Simulation summary

When H interstitial near the Si(001) interface with HfSiO4 (0.1 Å into the amorphous HfSiO4 from interface 2, the lower (001) face of Si against HfSiO4, bonded to 2 Si at charge +1, bonded to 1 Si at charge -1) is calculated with HSE06 (remark: one site in one model; a metastable level; this method missed its lab check), the 0/-1 trap level above the valence band edge of amorphous HfSiO4 is 4.03 eV and the depth of the (0/-1) defect level below the conduction band edge of amorphous HfSiO4 is 1.87 eV.